DFT results

HfTa2W8 [C2/m] / PBEsol / elastic Debye temperature: 321.9 K
Nb5Pt [C2/m] / r²SCAN / elastic Debye temperature: 318.1 K
Li5PTe [P4/mmm], on the lattice of Li5PSe / PBEsol / elastic Debye temperature: 466.1 K
YTiNi [Pnma], on the lattice of ScTiNi / r²SCAN / elastic Debye temperature: 292.6 K
Cd3CaO4 [Cmmm] / PBEsol / elastic Debye temperature: 392.5 K
ZrNiRh2 [Pmmm] / PET-OMat-S (machine-learned potential) / elastic Debye temperature: 408.7 K
MnIrCoGe [F-43m] / r²SCAN / elastic Debye temperature: 364.0 K
CaLa2SiO6 [R-3] / r²SCAN / elastic Debye temperature: 469.2 K
Rb2PdS2 [Cmc21] / r²SCAN / elastic Debye temperature: 184.2 K
Zr2FeSi2 [C2/m] / r²SCAN / elastic Debye temperature: 551.1 K
PtPdGeSi [P4mm] / PBEsol / elastic Debye temperature: 318.6 K
dicobalt carbide (Co2C) [Pbcn] / PBEsol / elastic Debye temperature: 560.5 K
SrAuBi [P-6m2] / HSE06 / elastic Debye temperature: 160.1 K
KIrSe2 [R-3m], on the lattice of KIrS2 / PBEsol / elastic Debye temperature: 285.6 K
LaMgPS [R-3m] / PBEsol / elastic Debye temperature: 312.9 K
SrScS2 [R-3m] / PBEsol / elastic Debye temperature: 431.3 K
Mg2CuScS4 [I-42m] / PBEsol / elastic Debye temperature: 291.9 K
MgHfNbC [P2/m] / PBEsol / elastic Debye temperature: 347.2 K
Cs2MgSnS4 [I-42m] / PBEsol / elastic Debye temperature: 195.0 K
CaSbO3 [C2/m], on the lattice of SrSbO3 / r²SCAN / elastic Debye temperature: 402.8 K
aluminum orthoniobate (AlNbO4) [Cmcm] / r²SCAN / elastic Debye temperature: 505.9 K
Ca2MgO3 [P-3m1] / PBEsol+D3(BJ) / elastic Debye temperature: 732.3 K
β-cobalt metal / PBEsol / elastic Debye temperature: 532.6 K [observed: Debye temperature 410 K (cubic)]
B4PAsSb2 [Amm2] / MACE-MPA-0 (machine-learned potential) / elastic Debye temperature: 420.6 K
PtAgF6 [P-31c] / SevenNet-l3i5 (machine-learned potential) / elastic Debye temperature: 164.5 K
In3Ga4AlSb8 [Pm] / PET-OMAD-S (machine-learned potential) / elastic Debye temperature: 212.2 K
TiPdGe [F-43m] / PET-OMat-S (machine-learned potential) / elastic Debye temperature: 357.2 K
CuPd4In [Cmmm] / r²SCAN / elastic Debye temperature: 283.9 K
NaLi2YP2 [P-3m1] / PBEsol / elastic Debye temperature: 498.8 K
Zn2Hg2Se3S [Pm] / PBEsol / elastic Debye temperature: 201.1 K
Sr4CdS5 [I4/mmm] / PBEsol / elastic Debye temperature: 319.8 K
La3Ru2Ge3 [C2/m], on the lattice of La3Ru2Sn3 / PBEsol / elastic Debye temperature: 221.9 K